Crystal & Space group & Case & Method & Remark & Result \\
\hline
Ac$_2$H$_2$SeTe & No. 164 & - & PET-OMat-S+D3(BJ) (machine-learned potential) & - & cell volume per atom 22.1 Å³ per atom \\
Ga$_5$Mn$_2$ & No. 127 & Cu substituting for Mn, on 1 of 12 sublattice sites & DFT-PBEsol & - & N(E) within ~0.4 eV of E$_F$ 0.458 states/eV per atom; DOS spin polarization near E$_F$ -16.68 %; total spin magnetic moment of the cell 20.97 Bohr magnetons; largest single-site spin moment (m$_{max}$) 2.180 Bohr magnetons \\
Au$_4$Zn(10$\bar{1}$1) surface & No. 166 & film thickness 10.0 Å & TM & doubtful: it includes the strain energy of another functional's geometry & E$_{surf}$ 1.35 J m⁻² \\
B3Si & Imma & S substituting for Si (site 2 of 2), 1 in 8 & hybrid DFT (HSE06) & - & length of lattice vector a 8.588 Å; cell parameter along the b axis 12.38 Å; cell length c 6.141 Å; mean distance between the dopant and its 2 nearest neighbours 1.905 Å; change in average atomic volume 0.838 % \\
Sc2Pt9Zn & P4/mmm & neutral Sc vacancy, 24-atom cell, from the pure elements & r2SCAN+SOC & doubtful: it includes the strain energy of another functional's geometry & formation energy E$_f$ 5.58 eV \\
HfSTe & No. 11 & N substituting for S, on 1 of 8 sublattice sites & rVV10 & - & N(E) within ~0.4 eV of E$_F$ 0.206 states/eV per atom \\
Br$_4$Cl$_2$ReTl$_2$(110) surface & No. 12 & film thickness 5.7 Å & PBEsol+SOC & not the ground state & largest single-site spin moment (m$_{max}$) 2.156 Bohr magnetons; max. abs. orbital moment on a single atom 0.042 Bohr magnetons \\
GaMnRuTa & No. 216 & - & DFT (r2SCAN) & doubtful: it includes the strain energy of another functional's geometry & heat of formation -0.30 eV atom⁻¹ \\